{"compound": "α-cristobalite SiO2(101) with 2.4 OSiMe3 and 2.4 OH per nm²", "system": "band of the symmetric Si-C stretch of CH3 bonded to Si (mixed with the symmetric Si-O stretch of O bonded to two Si; 4 modes per cell), 1.6 nm² cell", "method": "DFT-PBEsol", "remark": "not checked against measurements; one of several forms of this termination; less sure, as it couples to atoms that were held", "infrared intensity I_⊥ (per cell, field perpendicular to the surface plane) [km/mol]": 17}